Q: What does PBEsol ΔSCF on r2SCAN+rVV10 geometries give for a P atom (bonded to N and 2 Ta of the surface) of reacted PCl3 (split into P (on N and Ta) and 3 × Cl (on Ta)) on bare cubic TaN(100), distorted (coverage 0.65 per nm²) (remark: not checked against measurements; the thin slab distorts; the surface is metastable, as it has a lower form; the slab is probably too thin, so it may be 0.4 eV off; other products may be lower)?
A: The P 2p3/2 BE shift from P with 3 bonded Cl neighbors in PCl3 vapor (WF of the adsorbate-free surface added) is -7.12 eV.